Sr2NiReO6 (I4/m) / r2SCAN+U / average Bader volume of Sr: 15.6 Å^3 / average Bader volume of Ni: 8.3 Å^3 / average Bader volume of Re: 9.1 Å^3 / average Bader volume of O: 12.2 Å^3
Ti$_3$VZn$_2$ (P4/mmm) / r2SCAN / average Bader volume of Ti: 12.4 Å^3 / average Bader volume of V: 18.1 Å^3 / average Bader volume of Zn: 19.0 Å^3
C$_{17}$H$_{15}$NO$_4$ (P1) / r2SCAN+rVV10 / average Bader volume of C: 10.2 Å^3 / average Bader volume of H: 6.0 Å^3 / average Bader volume of O: 16.2 Å^3 / average Bader volume of N: 7.2 Å^3
VPd5Al (P4/mmm) / r2SCAN / average Bader volume of V: 10.2 Å^3 / average Bader volume of Pd: 18.1 Å^3 / average Bader volume of Al: 5.5 Å^3
C$_{14}$H$_{12}$Fe$_2$N$_2$O$_6$ (P2$_1$/c) / r2SCAN+rVV10 / average Bader volume of N: 10.7 Å^3 / average Bader volume of H: 6.7 Å^3 / average Bader volume of Fe: 9.2 Å^3 / average Bader volume of C: 10.0 Å^3 / average Bader volume of O: 19.9 Å^3
Ba$_2$BiTe (Cmcm) / r2SCAN+rVV10 / average Bader volume of Ba: 30.7 Å^3 / average Bader volume of Bi: 52.1 Å^3 / average Bader volume of Te: 57.4 Å^3
PbS (P21/m) / r2SCAN+rVV10 / average Bader volume of Pb: 28.8 Å^3 / average Bader volume of S: 29.4 Å^3
CsV$_3$F$_9$ (P6/mmm) / r2SCAN+U / average Bader volume of Cs: 34.7 Å^3 / average Bader volume of V: 8.5 Å^3 / average Bader volume of F: 14.7 Å^3
V$_3$Mn$_2$Ga$_2$ (R-3m) / r2SCAN / average Bader volume of V: 12.0 Å^3 / average Bader volume of Mn: 13.7 Å^3 / average Bader volume of Ga: 15.7 Å^3
Y$_4$ScPd$_5$ (P4/mmm) / r2SCAN / average Bader volume of Y: 15.4 Å^3 / average Bader volume of Sc: 11.3 Å^3 / average Bader volume of Pd: 26.8 Å^3
NbNi$_{15}$Sb$_4$ (P4/mmm) / r2SCAN / average Bader volume of Nb: 12.2 Å^3 / average Bader volume of Ni: 11.5 Å^3 / average Bader volume of Sb: 16.4 Å^3
CsCdIn2Cl5 (I4/mcm) / r2SCAN+rVV10 / average Bader volume of Cs: 34.7 Å^3 / average Bader volume of Cd: 19.1 Å^3 / average Bader volume of In: 28.5 Å^3 / average Bader volume of Cl: 30.9 Å^3